crystal, system, method, remark, infrared intensity per cell for polarization perpendicular to the surface [km/mol]
"Si(100)-(2×1), with one H on each dimer atom", "band of the Si-H stretch of SiH bonded to three Si (2 modes per cell) at the reacting site before the step Si-H* + HfCp(NMe2)3 → Si-Hf(C5H5)(NMe2)2* + HNMe2, 1.2 nm² cell", rev-vdW-DF2, not checked against measurements, 35
α-cristobalite SiO2(101) surface with 4.9 single silanol groups per nm², "band of the C-C stretch of CH bonded to two C (mixed with the bend of CH bonded to two C; skeletal bend at Si bonded to C and three O; the 3rd highest in wavenumber of 4 such; one mode per cell) at the reacting site after the step O-H* + SiPh(OMe)3 → O-SiPh(OMe)2* + MeOH, computational cell 1.6 nm² in area", r²SCAN+rVV10, not checked against measurements; the product may have lower forms, 0.7